According to r2SCAN+rVV10, a Ti atom (in C6H18N3Ti; bonded to 3 N, and to 2 Ni of the surface) of the adsorbed product of the step Ti(NMe2)4 → Ti(NMe2)3* + NMe2* on bare Ni(111) (coverage 1.20 per nm²) (remark: the product may have lower forms) has a distance from Ti to its nearest bonded N neighbour of 1.91 Å, a max. Ti-N bond distance of 2.03 Å, a minimum Ti–Ni bond distance to the substrate of 2.41 Å, a longest adsorbate–surface Ti–Ni bond of 3.04 Å and a height relative to the topmost heavy atom of the surface before adsorption of 2.3 Å.
At the r2SCAN+rVV10 level, a surface Ti atom (bonded to 5 N, and to Si of the adsorbate; 0.1 Å below the adsorbate-free surface's top heavy atom) beside reacted SiBr4 (split into Br3Si (on Ti) and Br (on Ti)) on clean (100) surface of TiN (adsorbate coverage of 0.86 per nm²) (remark: other products may be lower) shows a distance from Ti to its nearest bonded N neighbour of 2.09 Å, a max. Ti-N bond distance of 2.15 Å and a bond length between surface Ti and adsorbate Si of 2.68 Å.